Simulation summary

When Ge at the (21-31) twin boundary in hcp Ru (substituting for Ru 1.3 Å from the boundary plane, one solute atom per 0.93 nm²) is calculated with r²SCAN (remark: this method missed its lab check), the segregation energy from a substitutional site in bulk Ru (negative if bound) is -1.00 eV.